{"formula": "SiH2(CH3)2* dissociation into SiH2CH3* and CH3* on Ni(111)", "xc": "harmonic transition-state theory on RPBE//rev-vdW-DF2", "remark": "the path may rise further; it probably has a faster way to split; only an estimate, as no saddle converged; further bonds break past the saddle", "300 °C reverse rate constant per site at unit coverages, log10(k/s⁻¹)": 5.5, "common logarithm of the reaction probability per molecule striking the surface from the gas at 300 °C": -6.5}